Calculated properties

We ran PET-OMAD-S (machine-learned potential) on FePdAs<sub>2</sub>Se<sub>2</sub> [#4] (at p = 7.5 GPa) and found that its volume is 15.8 Å³ per atom.

When AgInPBr [#24] (at p = 2 GPa) is calculated with r²SCAN, the calculated band gap is 0.96 eV.